DFT results

amorphous In-Ga-Sn-Zn oxide (In:Ga:Sn:Zn = 2:1:1:2); DFT-r2SCAN (remark: a learned potential made the glass; not checked against measurements); share of linked metal-oxygen polyhedra that share a corner 75 %; share of linked metal-oxygen polyhedra that share an edge 24 %; share of linked metal-oxygen polyhedra that share a face 1 %
amorphous In-Ga-Zn-O (In:Ga:Zn = 5:1:6), Zn atom (bonded to 4 O; 3.45 Å from the defect) at an O vacancy holding one H (charge -1; as H on metal; the missing O was bonded to 1 In and 3 Zn; nearest metals Zn at 1.6 Å, Zn at 1.8 Å, In at 2.0 Å, Zn at 2.2 Å and Zn at 3.1 Å); LAK on r²SCAN geometries (remark: such values missed their lab check; a learned potential made the glass; it may ionize in a larger cell; metals trap two of the electrons, and in HSE06 such forms are almost never as stable as charge +1; the sign means little, as η is near 1); ⁶⁷Zn quadrupole coupling C_Q (eQV_zz/h) -12.2 MHz